Calculated properties

Task: estimate the HSE06 hybrid DFT result for hexagonal Sr₃InN₃ (space group P6₃/m, No. 176).
Answer: calculated VBM–CBM gap 1.17 eV